Calculated properties

compound, symmetry, method, result
W₆AlGe (tungsten aluminum germanide), "Pm3̄, #200", DFT (r2SCAN), unscreened plasma energy of free electrons 5.36 eV; lowest plasmon 22.60 eV; sunlight absorbed by an opaque piece 41 %; daylight through a 10 nm film 13 %; mean interband ε2 from 800 to 2500 nm 33
Zr₅Ir₂Bi₂ intermetallic, "Cmce, #64", DFT (r2SCAN), mean Bader charge (Zr) 1.55 e; mean Bader charge (Ir) -2.51 e; mean Bader charge (Bi) -1.37 e
LiBF4, P3121, DFT (r2SCAN), mean Bader charge (Li) 0.92 e; mean Bader charge (B) 2.52 e; mean Bader charge (F) -0.86 e
ZrNb₃Ru₄ intermetallic, "Pmmm, #47", DFT (r2SCAN), net moment 0.18 μB per atom
YHfSn intermetallic, "P4/nmm, #129", DFT (r2SCAN), mean Bader basin volume (Y) 17.9 Å³; mean Bader basin volume (Hf) 21.4 Å³; mean Bader basin volume (Sn) 38.2 Å³
Sr12Zn6Al, Im-3, DFT (r2SCAN), mean Bader basin volume (Sr) 27.7 Å³; mean Bader basin volume (Zn) 44.7 Å³; mean Bader basin volume (Al) 77.3 Å³
Rb3TiF8, Cmcm, hybrid DFT (HSE06), calculated band gap 4.46 eV
C₆H₁₂BO₄N₂Br, "P1, #1", r²SCAN+rVV10, electron density of states mass 4.5 m_e; effective density of conduction states at 300 K 2.4e+20 per cm³; distance to the next conduction band 0.16 eV; hole mass 38 m_e; hole density of states mass 24 m_e; effective density of valence states at 300 K 3e+21 per cm³